formula  space group  case  method  remark  result
Au5Al4  Immm  -  DFT-r2SCAN  -  net magnetic moment 0.00 μB/atom
Cd2PCl2  P21/c  -  DD-RSH-CAM with spin-orbit coupling  -  computed excess of the least direct gap over the band gap by DD-RSH-CAM 0.08 eV
CdBe4Te5  I-4, tetragonal  -  DFT-r2SCAN  -  density 5.27 g/cm³; energy above competing phases 26 meV/atom; cohesive energy 3.22 eV/atom
Ni2GeO4  Fd-3m  (100) surface  band alignment (HSE06, as a correction to r²SCAN+U)  about 0.9 eV less on a face of like energy  barrier for holes from GaAs by HSE06 2.96 eV
Sb2AsSe2  C2/m, monoclinic  -  r²SCAN+rVV10  -  formation energy -0.20 eV/atom
Mn2NbS6  R-3, rhombohedral  -  DFT-HSE06  -  computed band gap 0.00 eV
Pr2LuBi3 (10-12)  P-3m1, trigonal  -  r²SCAN+rVV10  -  work function 3.98 eV
B2 ZrZn  -  -  DFT-r2SCAN  -  density 7.08 g/cm³; energy above competing phases -30 meV/atom; cohesive energy 3.89 eV/atom; states at Fermi level 0.16 per eV per atom
Mg2CdZn2S5  I-4m2  -  DD-r²SCANH with spin-orbit coupling  -  computed band gap 4.12 eV
Ba2BiInS5  Cmc21, orthorhombic  -  DFT-r2SCAN  -  electronic permittivity by r2SCAN 6.14
CaZr2Ir2  I4/mmm, tetragonal  -  DFT-r2SCAN  -  shear modulus 44 GPa; Young's modulus 114 GPa
CrPd5PtTe2  I4mm, tetragonal  -  DFT-r2SCAN  -  formation energy -0.22 eV/atom
Hg3BeTe4  P-43m  interstitial S  r²SCAN+rVV10  -  binding energy of one added S atom -0.48 eV; volume that one added S atom takes up 18.5 Å³; change of the cell's net moment with one S atom added 0.00 μB
L11 silver antimony ditelluride  -  -  r²SCAN+rVV10  with most of the surface rearranged  elongation of the equilibrium shape 1.16; flatness of the equilibrium shape 1; mean surface energy of the equilibrium shape 0.406 J/m²; formation energy of a 5 nm particle -0.011 eV per atom; sphericity of the equilibrium shape 0.95
B2 IrAl (110)  -  -  DFT-r2SCAN  -  surface energy 1.97 J/m2
Zr3Ta2C5  R-3m  -  r²SCAN+rVV10  -  net magnetic moment 0.00 μB/atom
LaIr2Al9  I41/amd, tetragonal  -  DFT-r2SCAN  -  root-mean-square Fermi velocity 3.14 10⁵ m/s; plasma frequency along a 1.84 eV; plasma frequency along b 1.84 eV; plasma frequency along c 3.32 eV
beta-YPS  -  -  DFT-r2SCAN  -  net magnetic moment 0.00 μB/atom
HfSeI  P42/mmc, tetragonal  -  DFT-r2SCAN  -  formation energy -1.24 eV/atom
barium zinc niobium oxide (Ba3ZnNb2O9)  P-3m1, trigonal  pair: Nb Zn  a learned potential  -  cost of the cheapest exchange of two atoms by a learned potential, in cells that it relaxed and DFT didn't 1.42 eV; height of the lowest other order in the smallest cells, or in any if it lies clearly below the crystal, by a learned potential, in cells that it relaxed and DFT didn't 37 meV per atom
K4TeO5  I4, tetragonal  -  DFT-HSE06  -  net magnetic moment 0.00 μB/atom
CaAuGe  Pnma, orthorhombic  -  r²SCAN, with faces that a learned potential relaxed and DFT didn't  -  formation energy of a 5 nm particle, from slabs that a learned potential relaxed and DFT didn't -0.608 eV per atom
MnCo7 (331)  Fm-3m, cubic  -  DFT-r2SCAN  -  surface energy 2.61 J/m2
CdZn4Se4S  Imm2, orthorhombic  -  DFT-HSE06  -  volume 23.6 Å³/atom